crystal  space group  case  method  computed band gap [eV]
GeSi3  I-42d  -1.5% uniaxial strain along [100]  LC-ωPBE  5.0
CdIn₂TeSSe₂  P1  -  hybrid DFT (HSE06)  1.8
Al₂Pd₃Zn  P4/mmm  -  r2SCAN+SOC  0.0
RbCu₄S₃  P4/mmm  in the KCu₄S₃ lattice  HISS  0.0
CaHOBr  P63mc  -  DFT (PBEsol)  4.4
Hg₂SbI₂  P-1  -  DD-PBE0  1.8
ordered Hf₀.₅Zr₀.₅SeTe  Pm  -  HSE06+D3(BJ)  0.0
Lu₃GeS₂  P-3m1  -  r2SCAN+D3(BJ)-ATM+SOC  0.0
orthorhombic InVO₄  -  -  evGW0@r2SCAN  5.7
ordered Hg₀.₅Zn₀.₅S₀.₅Se₀.₅  R3m  biaxially strained by -1.5% in the (0001) plane, cell otherwise fixed  optPBE-vdW  0.0
GePtS₂Se₂  Imm2  -  DD-PBE0+SOC  0.9
MgY₃GaSi  I4/mmm  -  r2SCAN+D3(BJ)-ATM  0.0